Computed values

a-Hf–O (33.3 at.% Hf and 66.7 at.% O), cobalt interstitial (Co(i)), arithmetic mean over sites by DFT-HSE06 (remark: this method missed its lab check; a learned potential made the glass; only 2 of 5 sites gave a value) → vertical transition level (+4 → +3) relative to the valence band maximum 2.33 eV, E_CBM − ε_vert(+4→+3) 3.37 eV
a-Ge–O (33.3 at.% Ge and 66.7 at.% O), carbon substituting for oxygen (CO), arithmetic mean over sites by DFT-HSE06 (remark: this method missed its lab check; a learned potential made the glass; only 1 of 6 sites gave a value) → vertical transition level (0 → -1) relative to the valence band maximum 4.93 eV, E_CBM − ε_vert(0→-1) 0.23 eV